Computed values

tungsten molybdenum oxide (W2MoO9) (Cmmm, #65), -0.75% biaxial strain in the (001) plane
functional: LAK
calculated smallest direct gap: 1.554 eV